Simulation summary

Q: What does r2SCAN ΔSCF on r2SCAN+rVV10 geometries give for a C atom (in C2H6Al; bonded to 3 H and Al; one of 2 alike) of the adsorbed product of the step O-H* + AlMe3 → O-AlMe2* + CH4 on amorphous Al2O3 surface with OH at an areal density of 7.2 nm⁻² (coverage 0.90 per nm²) (remark: not checked against measurements; one small patch, and a learned potential made the glass; the surface is metastable, as it has a lower form; the product may have lower forms)?
A: The ΔE_B(C 1s) relative to gaseous Me3Al (reference C bound to 3 H and Al) is -0.78 eV, the initial-state contribution to the C 1s core-level shift relative to C bonded to 3 H and Al in gas-phase AlMe3 is 0.15 eV and the ΔBE_final(C 1s) vs. gas-phase AlMe3, C with 3 H and Al neighbours is -0.93 eV.